First-principles data

## InGaZnO$_{4}$ in the amorphous state, O atom (bonded to 3 In and 1 Zn; 2.99 Å from the defect) at interstitial H (charge +1; as a hydroxyl; nearest metals Zn at 2.2 Å, Zn at 2.4 Å, Zn at 2.7 Å, In at 2.7 Å and In at 2.9 Å)
HSE06 on r2SCAN geometries results
remark: such values missed their lab check; a learned potential made the glass
nuclear quadrupole coupling constant C_Q of ¹⁷O: -2.91 MHz

## amorphous indium-gallium oxide (1:1 In:Ga), O atom (bonded to 3 In and 1 Ga at 1.82 to 2.41 Å), pristine, quenched model 3
HSE06 on r2SCAN geometries results
remark: such values missed their lab check; a learned potential made the glass; the sign means little, as η is near 1
nuclear quadrupole coupling constant C_Q of ¹⁷O: -2.49 MHz

## a-InGaZnO (In:Ga:Zn = 1:3:2), O atom (bonded to 2 In and 1 Ga; 2.46 Å from the defect) at interstitial H (charge +1; as a hydroxyl; nearest metals Zn at 2.4 Å, Zn at 2.5 Å, In at 2.6 Å, Ga at 2.6 Å and In at 2.7 Å)
DFT-r2SCAN results
remark: such values missed their lab check; a learned potential made the glass; the sign means little, as η is near 1
nuclear quadrupole coupling constant C_Q of ¹⁷O: 5.05 MHz
electric-field-gradient (EFG) asymmetry η: 0.90

## amorphous In-Ga-Zn oxide (In:Ga:Zn = 4:2:3), O atom (bonded to 1 Ga and 2 Zn; 3.46 Å from the defect) at interstitial H (charge -1; as a hydroxyl; nearest metals Zn at 2.4 Å, Ga at 2.5 Å, Zn at 3.0 Å, In at 3.2 Å and Ga at 3.3 Å)
LAK on r2SCAN geometries results
remark: such values missed their lab check; a learned potential made the glass; it may ionize in a larger cell; metals trap two of the electrons, and in HSE06 such forms are almost never as stable as charge +1; includes a lasting rearrangement of the glass; the sign means little, as η is near 1
nuclear quadrupole coupling constant C_Q of ¹⁷O: 4.84 MHz